Calculated properties

We ran LAK on r²SCAN geometries on a Zn atom (bonded to 4 O; to 5 O without the defect; 2.08 Å from the defect) at an O vacancy (charge 0; the missing O was bonded to 4 Zn; nearest metals Zn at 1.7 Å, Zn at 1.8 Å, Zn at 1.9 Å, Zn at 2.1 Å and Zn at 3.2 Å) in amorphous In-Zn oxide (In:Zn = 1:5) (remark: such values missed their lab check; a learned potential made the glass; it may ionize in a larger cell) and found that its nuclear quadrupole coupling constant C_Q of ⁶⁷Zn is -8.7 MHz.

We ran LAK on r²SCAN geometries on a Zn atom (bonded to 4 O; 2.38 Å from the defect) at interstitial H (charge -1; as a hydroxyl; nearest metals Zn at 2.2 Å, Zn at 2.3 Å, Zn at 2.4 Å, Zn at 2.5 Å and Zn at 2.8 Å) in a-GaZnO (Ga:Zn = 1:1) (remark: such values missed their lab check; a learned potential made the glass; metals trap two of the electrons; includes a lasting rearrangement of the glass) and found that its nuclear quadrupole coupling constant C_Q of ⁶⁷Zn is -10.5 MHz.

We ran r2SCAN on a Zn atom (with a share of the trapped electrons; neighbours O at 1.90 and 1.94 Å; nearest metal Ga at 2.42 Å; 1.59 Å from the defect) at an O vacancy (charge 0; the missing O was bonded to 1 Ga and 3 Zn; nearest metals Zn at 1.6 Å, Ga at 1.6 Å, Zn at 2.4 Å, Zn at 2.4 Å and Ga at 3.2 Å) in a-GaZnO (Ga:Zn = 1:5) (remark: such values missed their lab check; a learned potential made the glass) and found that its nuclear quadrupole coupling constant C_Q of ⁶⁷Zn is 47.4 MHz and its quadrupolar asymmetry parameter ηQ is 0.06.

We ran LAK on r²SCAN geometries on a Zn atom (bonded to 4 O; to 5 O without the defect; 2.66 Å from the defect) at an O vacancy (charge +2; the missing O was bonded to 1 Ga and 3 Zn; nearest metals Zn at 2.1 Å, Ga at 2.3 Å, Zn at 2.5 Å, Zn at 2.7 Å and Zn at 2.9 Å) in a-GaZnO (Ga:Zn = 1:2) (remark: such values missed their lab check; a learned potential made the glass; includes a lasting rearrangement of the glass; the sign means little, as η is near 1) and found that its nuclear quadrupole coupling constant C_Q of ⁶⁷Zn is -24.7 MHz.

We ran HSE06 on r²SCAN geometries on a Zn atom (bonded to 3 O and 1 H; to 3 O without the defect; 1.70 Å from the defect) at interstitial H (charge -1; as H on metal; nearest metals Zn at 1.6 Å, Zn at 1.7 Å, Zn at 2.9 Å, Zn at 3.1 Å and Zn at 3.2 Å) in amorphous In-Ga-Zn oxide (In:Ga:Zn = 1:3:6) (remark: such values missed their lab check; a learned potential made the glass; usually not the lowest form at this charge; includes a lasting rearrangement of the glass) and found that its nuclear quadrupole coupling constant C_Q of ⁶⁷Zn is -20.6 MHz.

We ran r2SCAN on a Zn atom (bonded to 5 O at 2.00 to 2.17 Å) in amorphous In-Ga-Zn-O (In:Ga:Zn = 5:1:6) (sample 5, generated by quenching, no defect introduced) (remark: such values missed their lab check; a learned potential made the glass; the sign means little, as η is near 1) and found that its nuclear quadrupole coupling constant C_Q of ⁶⁷Zn is 21.0 MHz and its quadrupolar asymmetry parameter ηQ is 0.94.

We ran r2SCAN on a Zn atom (bonded to 4 O; 2.43 Å from the defect) at interstitial H (charge -1; as a hydroxyl; nearest metals Zn at 2.4 Å, Ga at 2.4 Å, In at 2.7 Å, Zn at 2.8 Å and Zn at 2.8 Å) in amorphous In-Ga-Zn oxide (In:Ga:Zn = 1:3:2) (remark: such values missed their lab check; a learned potential made the glass; metals trap two of the electrons, and in HSE06 such forms are almost never as stable as charge +1) and found that its nuclear quadrupole coupling constant C_Q of ⁶⁷Zn is -28.8 MHz and its quadrupolar asymmetry parameter ηQ is 0.34.

We ran HSE06 on r²SCAN geometries on a Zn atom (bonded to 4 O at 1.95 to 2.07 Å) (the higher in coupling of 2 such) in amorphous In-Zn oxide (In:Zn = 1:2) (defect-free, quenched sample 6) (remark: such values missed their lab check; a learned potential made the glass) and found that its nuclear quadrupole coupling constant C_Q of ⁶⁷Zn is 15.9 MHz.

We ran HSE06 on r²SCAN geometries on a Zn atom (bonded to 4 O; 3.94 Å from the defect) at an O vacancy with one H 3.6 Å away (charge -1; as H on metal; the missing O was bonded to 1 In, 2 Ga and 1 Zn; the metals nearest to the vacant site are Ga at 1.3 Å, In at 1.7 Å, Zn at 2.7 Å, Ga at 3.1 Å and Zn at 3.3 Å) in amorphous In-Ga-Zn oxide (In:Ga:Zn = 2:1:3) (remark: such values missed their lab check; a learned potential made the glass; metals trap two of the electrons, and in HSE06 such forms are almost never as stable as charge +1) and found that its nuclear quadrupole coupling constant C_Q of ⁶⁷Zn is 25.0 MHz.

When a Zn atom (bonded to 4 O; 3.73 Å from the defect) at interstitial H (charge -1; as H on metal; nearest metals Zn at 1.6 Å, Zn at 1.7 Å, In at 3.0 Å, Zn at 3.0 Å and In at 3.1 Å) in a-InZnO (In:Zn = 1:3) is calculated with LAK on r²SCAN geometries (remark: such values missed their lab check; a learned potential made the glass; the structure isn't a minimum in HSE06; usually not the lowest form at this charge), the nuclear quadrupole coupling constant C_Q of ⁶⁷Zn is 23.1 MHz.

When a Zn atom (bonded to 4 O; 3.85 Å from the defect) at interstitial H (charge -1; as H on metal; nearest metals Ga at 1.5 Å, Ga at 2.6 Å, Ga at 2.8 Å, Ga at 3.4 Å and Zn at 3.4 Å) in amorphous In-Ga-Zn oxide (In:Ga:Zn = 1:2:1) is calculated with r2SCAN (remark: such values missed their lab check; a learned potential made the glass; usually not the lowest form at this charge; includes a lasting rearrangement of the glass), the nuclear quadrupole coupling constant C_Q of ⁶⁷Zn is 35.1 MHz and the quadrupolar asymmetry parameter ηQ is 0.14.

We ran r2SCAN on a Zn atom (bonded to 4 O; 3.21 Å from the defect) at interstitial H (charge -1; as a hydroxyl; nearest metals Ga at 2.3 Å, Ga at 2.4 Å, Ga at 2.4 Å, Zn at 2.7 Å and Ga at 3.1 Å) in a-GaZnO (Ga:Zn = 5:1) (remark: such values missed their lab check; a learned potential made the glass; metals trap two of the electrons; includes a lasting rearrangement of the glass) and found that its nuclear quadrupole coupling constant C_Q of ⁶⁷Zn is -20.4 MHz and its quadrupolar asymmetry parameter ηQ is 0.73.

We ran HSE06 on r²SCAN geometries on a Zn atom (bonded to 3 O and 1 H; to 5 O without the defect; 1.71 Å from the defect) at an O vacancy holding two H (charge +2; as one H on metal and a hydroxyl; the missing O was bonded to 1 In, 1 Ga and 2 Zn; nearest metals Zn at 1.9 Å, Zn at 2.0 Å, Ga at 2.2 Å, In at 2.4 Å and Ga at 3.5 Å) in amorphous In-Ga-Zn-O (In:Ga:Zn = 1:4:1) (remark: such values missed their lab check; a learned potential made the glass; the structure isn't a minimum in HSE06) and found that its nuclear quadrupole coupling constant C_Q of ⁶⁷Zn is -25.2 MHz.

We ran HSE06 on r²SCAN geometries on a Zn atom (bonded to 4 O; 2.37 Å from the defect) at interstitial H (charge -1; as a hydroxyl; nearest metals Ga at 2.3 Å, Zn at 2.4 Å, Zn at 2.5 Å, Zn at 2.6 Å and In at 2.6 Å) in InGaZnO4 quenched into the amorphous state at 3 K ps⁻¹ (remark: such values missed their lab check; a learned potential made the glass; it may ionize in a larger cell; metals trap two of the electrons, and in HSE06 such forms are almost never as stable as charge +1) and found that its nuclear quadrupole coupling constant C_Q of ⁶⁷Zn is -11.9 MHz.

When a Zn atom (bonded to 4 O at 1.86 to 2.09 Å) in a-InZnO (In:Zn = 2:1) (sample 6, generated by quenching, no defect introduced) is calculated with HSE06 on r²SCAN geometries (remark: such values missed their lab check; a learned potential made the glass), the nuclear quadrupole coupling constant C_Q of ⁶⁷Zn is 26.1 MHz.

We ran LAK on r²SCAN geometries on a Zn atom (bonded to 4 O; 3.35 Å from the defect) at an O vacancy with one H 5.5 Å away (charge +1; as H on metal; the missing O was bonded to 1 In and 2 Ga; the metals nearest to the vacant site are Ga at 1.8 Å, Ga at 2.1 Å, In at 2.3 Å, Ga at 2.8 Å and Ga at 3.3 Å) in amorphous In-Ga-Zn-O (In:Ga:Zn = 2:3:1) (remark: such values missed their lab check; a learned potential made the glass) and found that its nuclear quadrupole coupling constant C_Q of ⁶⁷Zn is -22.2 MHz.

We ran HSE06 on r²SCAN geometries on a Zn atom (bonded to 4 O; 2.51 Å from the defect) at an O vacancy (charge 0; the missing O was bonded to 2 In and 2 Zn; nearest metals In at 1.6 Å, In at 1.8 Å, Zn at 2.3 Å, Zn at 2.5 Å and Zn at 3.2 Å) in amorphous In-Ga-Zn-O (In:Ga:Zn = 3:1:1) (remark: such values missed their lab check; a learned potential made the glass; includes a lasting rearrangement of the glass) and found that its nuclear quadrupole coupling constant C_Q of ⁶⁷Zn is 26.7 MHz.

When a Zn atom (bonded to 4 O at 1.90 to 2.05 Å) (the higher in coupling of 2 such) in amorphous In-Ga-Zn-O (In:Ga:Zn = 1:1:2) (sample 7, generated by quenching, no defect introduced) is calculated with r2SCAN (remark: such values missed their lab check; a learned potential made the glass), the nuclear quadrupole coupling constant C_Q of ⁶⁷Zn is 20.2 MHz and the quadrupolar asymmetry parameter ηQ is 0.55.